DFT results

crystal  symmetry  functional  remark  total magnetic moment per atom [μB per atom]
Ac₂Ag₃Al₅  P4mm, #99  DFT (PBEsol)  -  0.00
Ti2NiB2  Cmmm  r2SCAN meta-GGA  the magnetic order is undecided  0.00
VWO4  C2/m  r2SCAN meta-GGA  -  0.33
KScSnS4  C2/m  HSEsol  -  0.00
SnGe₂O₆  P3̄1m, #162  r2SCAN meta-GGA  -  0.00
ThHfZr₄Ge₂O₁₆  P2, #3  r2SCAN meta-GGA  -  0.00
Zr₂SiSe  P6₃/mmc, #194  r2SCAN meta-GGA  -  0.00
Pr₂FeAlN₄  P2₁/m, #11  r2SCAN meta-GGA  4f moments left out  0.00
Li4Bi2O  I4/mmm  vdW-DF3-opt2  -  0.00
Hf₃TiNi₄Ge₄  I4̄2m, #121  r2SCAN meta-GGA  -  0.00
Hf2CrCo20B6  Fm-3m  r2SCAN meta-GGA  the magnetic order is undecided  0.98
NaCa₂SbO  P4/mmm, #123  r2SCAN+rVV10  -  0.00